Relaxed structures from a DFT study of Al on Ga's site near the interface of amorphous Al2O3 on amorphous InGaZnO4

They can include metastable forms and reference structures, such as a clean host or a free molecule. Learned potentials proposed many of the starting structures, and made any amorphous part.

A periodic cell (Al105Ga39In40O316Zn40), relaxed in HSE06:
540
Lattice="11 11 0 -11 11 0 0 0 25.6374" pbc="T T T"
O -3.419 9.469 0.215
O 7.573 9.458 0.22
O 0.264 9.914 0.23
O 0.259 20.906 0.242
Ga -2.698 3.752 0.307
Ga -2.694 14.758 0.297
In 2.59 3.948 0.49
In 2.583 14.956 0.486
O 5.701 7.195 0.638
Zn -4.088 11.231 0.641
Zn 6.897 11.22 0.636
O -5.294 7.205 0.654
Zn -7.454 11.545 0.666
Zn 3.528 11.552 0.656
In -1.59 9.073 1.042
In -1.598 20.066 1.05
Ga -5.311 5.316 1.065
O -2.009 5.323 1.081
In -0.038 6.133 1.141
In -7.421 7.522 1.06
In 3.579 7.519 1.053
O 1.392 7.713 1.107
Ga -5.309 16.312 1.062
O -2.021 16.33 1.082
In -0.047 17.131 1.143
O 1.389 18.707 1.114
O -5.149 14.229 1.168
O 5.837 14.218 1.169
O 3.838 5.4 1.279
O 3.838 16.401 1.279
O -1.921 2.678 1.614
Zn -0.009 2.885 1.621
O -7.661 9.813 1.59
O 3.345 9.814 1.573
O -7.933 13.207 1.641
O 3.057 13.212 1.634
O -1.917 13.69 1.611
Zn -0.007 13.89 1.61
O 0.392 0.956 1.734
O 0.394 11.96 1.719
Zn -9.538 9.633 1.829
Zn 1.468 9.644 1.813
O 0.926 4.471 2.186
O 0.924 15.476 2.187
O -5.177 11.289 2.319
O 5.825 11.28 2.323
O -1.327 7.531 2.512
O 8.82 10.548 2.499
O -2.178 10.559 2.481
O -1.331 18.53 2.524
Ga -5.172 13.109 2.561
Ga 5.821 13.101 2.562
O -4.616 5.56 2.854
Zn -2.547 5.797 2.931
O -4.615 16.569 2.855
Zn -2.549 16.793 2.943
O -6.709 7.7 3.071
O 4.303 7.706 3.064
Ga -0.614 11.286 3.084
Ga 10.385 11.278 3.095
Ga -8.134 13.012 3.44
Ga 2.856 13.017 3.433
Zn -2.139 2.846 3.522
O 0.43 9.719 3.488
In -6.723 9.877 3.468
In 4.286 9.876 3.452
Zn -2.131 13.857 3.521
O 0.428 20.716 3.508
O 1.09 6.708 3.706
O 1.08 17.712 3.72
O 7.167 13.046 3.823
O -3.822 13.05 3.815
Ga -0.23 7.968 3.938
O -6.379 13.663 3.879
O 4.614 13.655 3.88
Ga 1.371 4.865 3.967
Zn -5.975 15.669 3.992
Zn 5.004 15.664 3.974
Ga 1.363 15.869 3.973
Ga -0.243 18.967 3.959
In -3.604 10.9 4.119
In 7.394 10.899 4.134
O 2.92 11.341 4.123
O -8.082 11.345 4.153
O -1.686 4.539 4.258
Zn 2.904 7.113 4.268
In -4.981 7.322 4.273
In 6.026 7.326 4.279
O -1.679 15.545 4.273
Zn 2.896 18.109 4.277
O 1.662 3.001 4.365
O -4.958 9.377 4.388
O 6.035 9.384 4.411
O 1.658 14.004 4.368
O -0.874 1.442 4.498
O -0.866 12.451 4.483
O 3.234 5.176 4.567
O 3.226 16.172 4.573
O -3.096 6.897 4.985
Zn 1.632 10.166 5.032
O -3.097 17.891 5.003
O -8.014 8.825 5.137
O 2.995 8.82 5.138
Zn -9.381 10.168 5.063
O -2.229 10.073 5.49
O 8.745 10.056 5.516
Ga -5.262 13.399 5.495
Ga 5.726 13.393 5.502
O -4.793 15.198 5.535
O 6.177 15.204 5.526
Zn 0.165 2.937 5.679
O -0.356 8.102 5.731
Zn 0.149 13.959 5.678
O -0.372 19.105 5.753
O 0.877 4.901 5.892
In -2.745 5.009 5.941
O -4.421 11.855 5.924
O 0.879 15.912 5.903
O 6.613 11.877 5.958
In -2.728 16.003 5.974
O -5.932 6.837 6.116
O 5.086 6.832 6.127
In 2.819 4.043 6.376
In 2.809 15.027 6.383
In -2.328 8.228 6.54
In -1.206 11.538 6.484
In 9.788 11.513 6.494
O -6.826 13.335 6.584
O 4.163 13.31 6.589
In -2.35 19.209 6.567
Zn 0.293 6.537 6.717
O 0.849 10.73 6.727
Zn 0.293 17.546 6.742
O -10.183 10.713 6.759
In -7.115 8.297 6.936
In 3.901 8.288 6.942
O -1.248 13.602 7.034
O -1.213 2.578 7.065
Zn -8.201 11.939 7.118
Zn 2.766 11.925 7.121
O 1.539 2.529 7.198
O 1.518 13.526 7.191
O -6.82 10.392 7.309
O 4.193 10.379 7.309
Zn -5.351 5.376 7.354
O -1.606 6.306 7.355
Zn -5.326 16.412 7.404
O -1.599 17.318 7.385
O 1.751 7.687 7.615
O 1.743 18.705 7.633
In -4.595 10.822 7.666
In 6.41 10.796 7.678
O -3.538 4.395 7.764
O -3.914 8.814 7.778
O 7.091 8.795 7.838
O -3.536 15.464 7.815
Ga 0.849 9.305 7.925
O 4.021 4.51 8.007
O 4.021 15.477 8.015
Ga 0.822 20.306 7.986
O -2.535 11.428 8.142
O 8.486 11.402 8.174
In 8.115 13.53 8.5
In -2.872 13.583 8.517
Ga -6.541 13.73 8.544
O -4.877 12.902 8.644
Ga 4.446 13.692 8.558
O -0.837 9.058 8.652
O 6.115 12.861 8.663
In 0.257 3.015 8.799
In 0.274 14.02 8.819
O -0.821 20.072 8.808
Zn -2.459 5.515 8.994
O -6.755 8.314 9.02
O 4.234 8.305 9.038
O 3.37 12.145 9.118
O -7.61 12.183 9.116
Zn -2.406 16.572 9.068
O -5.027 6.085 9.248
Ga -7.068 10.208 9.207
Ga 3.923 10.197 9.203
O 5.982 6.121 9.309
O -8.971 9.783 9.366
O 2.007 9.755 9.358
O 0.002 12.089 9.543
O 0.012 1.136 9.632
O -1.555 3.802 9.65
Zn 2.286 7.584 9.577
In -4.653 8.12 9.604
O -1.518 14.817 9.635
Zn 2.293 18.587 9.588
In 6.354 8.143 9.704
O -5.247 10.371 9.779
O 5.739 10.354 9.8
In -1.603 10.928 9.976
In 9.444 10.897 10.016
O 1.718 14.882 10.007
O 1.637 3.907 10.051
Ga -0.989 7.906 10.145
Zn -9.265 11.535 10.13
Zn 1.702 11.505 10.142
O -2.651 7.06 10.213
Ga 4.746 16.261 10.334
Ga 4.743 5.311 10.377
O 0.497 6.904 10.393
O 4.559 14.404 10.374
O -6.455 14.456 10.365
O 0.551 17.932 10.425
O -2.604 18.091 10.376
Ga -0.937 18.961 10.397
Zn -4.815 12.254 10.536
Zn 6.169 12.201 10.558
O -2.87 12.51 10.572
O 8.126 12.478 10.593
O 3.288 17.411 10.742
O 3.228 6.409 10.772
Ga 2.915 3.046 11.163
Ga 2.903 14.008 11.196
O -1.251 9.373 11.301
O -1.034 20.484 11.479
In 1.224 5.328 11.607
In 1.23 16.308 11.582
In -1.863 2.89 11.684
O -8.732 12.434 11.718
O 2.197 12.411 11.721
In -1.781 13.847 11.744
O -7.526 9.362 11.78
Ga -6.683 7.482 11.942
O -5.022 8.448 11.942
O 3.434 9.34 11.874
O -5.499 5.893 12.001
Zn -3.439 6.308 11.971
Ga 4.248 7.498 12.014
O 5.96 8.438 11.999
O 5.409 5.901 12.063
Zn -3.462 17.206 12.105
O -5.723 12.157 12.193
O -0.039 14.714 12.244
Zn -5.881 10.276 12.326
O 5.308 12.155 12.25
O -0.018 3.368 12.359
O -2.802 4.573 12.43
O -2.998 15.389 12.398
O 2.786 4.229 12.545
Zn 5.07 10.267 12.453
O 2.89 15.262 12.506
O 10.215 11.769 12.785
O -0.875 12.095 12.796
Ga 0.903 1.545 12.91
Ga -1.199 8.948 13.099
Ga 0.951 12.271 13.062
Al -0.357 20.955 13.132
O -2.679 7.751 13.23
Ga -8.566 9.11 13.283
Ga 2.292 9.103 13.337
O 0.54 8.258 13.389
Zn 4.399 15.885 13.44
O 0.679 19.41 13.367
Zn 4.332 4.853 13.457
O 0.414 5.57 13.547
O 3.235 7.333 13.514
O 3.409 18.404 13.503
O 0.63 16.659 13.581
Ga -5.109 12.924 13.702
Ga 5.988 12.991 13.692
O 7.859 13.16 13.704
O -2.9 18.226 13.709
Ga -4.278 8.432 13.803
O -9.671 10.733 13.772
Ga 6.696 8.332 13.876
O 1.52 10.736 13.913
O -3.259 13.102 13.867
O -5.231 14.704 13.972
O 5.92 14.793 13.989
Al 0.079 15.045 14.037
Al 0.031 3.962 14.146
Al -3.241 4.066 14.063
O 6.264 10.101 14.127
O -4.735 10.175 14.092
Al -3.353 14.942 14.079
O 1.025 13.56 14.307
O 0.946 2.472 14.426
O 9.561 9.977 14.534
Al 0.675 18.066 14.536
Al 0.598 6.936 14.584
O -1.519 9.932 14.593
In -1.69 12.059 14.813
O -1.571 14.891 14.767
O -1.601 3.779 14.888
In 9.287 12.072 14.86
O -3.545 5.583 15.046
O 3.082 9.213 15.117
O -7.906 9.306 15.069
O -3.725 16.31 15.21
Al -7.337 7.539 15.325
Al 3.596 7.481 15.338
O -5.241 7.621 15.252
O 5.639 7.55 15.307
O 4.146 16.71 15.331
O 4.043 5.649 15.354
O -5.729 12.399 15.404
O 5.345 12.435 15.375
O -0.768 18.247 15.481
O -0.818 7.226 15.576
Al -9.164 10.443 15.563
Al -2.4 17.507 15.556
O 1.911 6.727 15.683
Al 1.932 10.436 15.664
Al -4.808 10.921 15.703
Al 6.173 10.891 15.704
O 1.993 17.812 15.657
O 3.082 14.425 15.829
O 3.027 3.369 15.88
Al -5.173 5.712 15.855
Al -1.201 19.921 15.921
Al -1.172 8.963 16.045
O 0.676 15.306 16.018
Al 2.438 16.082 16.046
Al -5.31 16.685 15.956
Al 1.385 2.506 16.144
O 0.627 4.269 16.055
Al 2.413 5.028 16.101
Al -2.368 6.489 16.059
Al 1.401 13.553 16.059
O 7.809 11.312 16.242
O 8.152 8.214 16.251
O -3.174 11.312 16.252
O -8.833 11.949 16.31
O 2.222 12.012 16.298
O -2.807 8.241 16.382
O 0.445 9.667 16.381
O -0.482 12.936 16.419
Al -6.433 13.736 16.438
Al 4.595 13.761 16.406
O 0.425 20.64 16.352
O -0.51 1.876 16.516
Al -1.198 14.673 16.604
Al -1.215 3.571 16.707
O -5.471 9.746 16.82
O 5.518 9.716 16.822
O 5.746 15.105 16.77
Al 6.526 8.18 16.95
O -5.354 15.083 16.875
Al -4.482 8.227 16.957
O -2.059 16.265 17.07
O -2.088 5.15 17.212
O -2.932 13.876 17.166
O 3.859 7.649 17.296
O -7.064 7.684 17.272
O 8.056 13.811 17.271
O -4.359 6.394 17.388
O -4.474 17.386 17.443
Al -3.695 15.444 17.486
Al -3.735 4.33 17.642
O -8.296 10.155 17.747
O 2.706 10.171 17.686
Al 4.152 9.286 17.838
Al -3.117 12.234 17.761
Al 7.881 12.152 17.8
O 2.487 16.247 17.819
O 2.457 5.215 17.866
Al -6.829 9.323 17.853
O -6.758 12.873 17.93
O 4.283 12.937 17.921
O 1.525 13.609 18.036
O 1.51 2.578 18.07
Al 0.958 9.596 18.094
Al 2.612 12.068 18.13
Al 0.947 20.584 18.071
Al -8.405 12.012 18.16
Al 2.712 17.896 18.325
Al 2.679 6.869 18.367
O -0.688 14.566 18.441
O -0.693 3.529 18.52
O 1.337 7.96 18.586
O -0.83 9.118 18.586
O 6.463 11.536 18.648
O -4.517 11.58 18.645
Al -0.129 12.839 18.608
Al 1.141 15.334 18.629
O 1.353 18.953 18.555
O -0.81 20.113 18.613
Al -0.139 1.792 18.663
Al 1.126 4.303 18.684
O -4.268 8.502 18.732
O 6.771 8.505 18.718
O -1.69 11.872 18.739
O -10.156 11.213 18.834
O 0.849 11.235 18.811
O 9.3 11.828 18.785
O 0.102 5.759 18.941
O 0.123 16.767 18.944
Al -3.793 17.774 19.142
Al -1.56 5.062 19.238
Al -3.808 6.794 19.168
Al -1.561 16.078 19.18
O -3.547 4.75 19.348
O -2.074 6.842 19.347
Al -0.332 7.461 19.305
O -3.517 15.757 19.267
Al -0.328 18.458 19.288
O -2.064 17.848 19.368
Al -5.906 12.524 19.468
Al 5.096 12.51 19.469
O 4.538 9.334 19.619
O -6.454 9.361 19.634
Al -1.535 10.36 19.64
Al 9.469 10.313 19.678
Al -4.63 9.996 19.784
Al 6.371 9.962 19.785
O -7.705 11.899 19.92
O 3.319 11.887 19.874
O 3.468 17.748 19.923
O 3.448 6.731 19.953
O 1.9 15.246 20.322
O 1.874 4.24 20.364
O -5.054 6.397 20.371
O 5.952 6.389 20.356
O 0.444 12.948 20.419
O -5.024 13.813 20.449
O 0.439 1.926 20.455
O -3.019 10.209 20.497
O 7.974 10.197 20.517
O 5.969 13.805 20.455
Al -6.156 7.782 20.733
Al 4.842 7.761 20.733
Al -10.031 11.208 20.723
Al 0.961 11.229 20.697
Al -4.828 15.626 20.749
O 2.042 9.77 20.838
Al 6.142 15.629 20.802
O -8.948 9.761 20.866
Al -7.262 10.479 20.947
Al 3.739 10.467 20.931
O -5.45 11.368 20.872
O 5.545 11.354 20.875
O -1.24 15.703 20.921
O -1.247 4.71 20.959
O 0.082 7.491 21.029
Al 2.95 16.489 21.039
O 0.087 18.504 21.018
Al 2.946 5.474 21.074
O -0.575 10.412 21.073
O -0.572 21.404 21.105
Al 1.298 2.993 21.492
O -4.802 8.8 21.451
O 6.186 8.79 21.451
Al 1.301 14.017 21.455
O 4.372 4.576 21.645
O 4.373 15.589 21.644
Al 0.047 5.785 21.815
Al 1.649 8.185 21.768
Al -4.408 12.673 21.805
Al 6.585 12.661 21.811
Al 0.039 16.792 21.772
Al 1.645 19.178 21.772
O -7.389 8.238 22.001
O 3.603 8.256 21.993
Al -3.41 9.634 22.118
Al 7.578 9.621 22.132
O 1.813 17.287 22.124
O 1.813 6.292 22.152
O -2.743 13.349 22.24
O -3.823 4.856 22.316
O 8.248 13.348 22.254
O -3.815 15.853 22.285
Al -2.14 4.198 22.403
Al -2.129 15.203 22.37
O -10.007 11.486 22.54
O 0.988 11.497 22.511
O -8.312 13.461 22.52
O 2.688 13.468 22.491
O 0.433 3.981 22.64
O 0.437 14.985 22.618
O 3.847 10.935 22.745
O -7.142 10.934 22.758
Al -0.398 10.261 22.853
Al -6.853 14.368 22.913
Al 4.138 14.374 22.911
Al -0.401 21.251 22.877
O -1.945 9.085 22.972
O 9.046 9.083 22.989
O -4.014 11.114 22.994
O 6.975 11.11 23
O -1.22 5.941 23.096
O -5.393 13.392 23.124
O 5.599 13.395 23.123
O -1.216 16.941 23.07
O 0.763 8.883 23.269
Al -8.537 11.854 23.311
Al 2.455 11.865 23.288
O 0.757 19.867 23.281
O -5.966 6.462 23.629
O 5.037 6.467 23.599
Al -6.854 7.926 23.629
Al 4.144 7.927 23.618
Al -4.421 5.768 23.719
Al -1.72 7.474 23.748
Al -5.651 10.846 23.718
Al 5.333 10.841 23.713
Al -4.422 16.759 23.69
Al -1.717 18.464 23.744
Al -2.302 12.734 23.856
Al 8.69 12.723 23.866
O -1.692 3.54 24.204
O -3.415 7.172 24.187
O -5.638 9.142 24.241
O 5.362 9.138 24.234
O -1.011 11.537 24.169
O 9.983 11.531 24.186
O -1.688 14.548 24.191
O -3.416 18.161 24.176
Al 0.097 3.921 24.329
Al 0.1 14.931 24.308
O -6.933 14.48 24.681
O 4.059 14.479 24.678
O 2.829 8.059 24.753
O 2.829 19.061 24.762
O 2.129 11.536 24.946
Al 1.041 8.407 24.998
O -8.865 11.526 24.968
Al 5.707 13.643 25.017
Al -5.28 13.652 25.014
Al 1.038 19.398 25.009
O -4.303 4.622 25.112
O -4.307 15.616 25.091
O 1.004 5.117 25.221
O -0.729 7.668 25.213
Al -4.445 8.225 25.183
Al 6.555 8.214 25.172
O -5.806 11.816 25.214
O 5.182 11.811 25.21
O -3.495 12.961 25.171
O 7.494 12.957 25.175
O 0.999 16.125 25.215
O -0.736 18.659 25.218
O 0.566 2.561 25.337
O 0.566 13.57 25.323
Al 0.428 0.736 25.5
Al 0.426 11.745 25.484
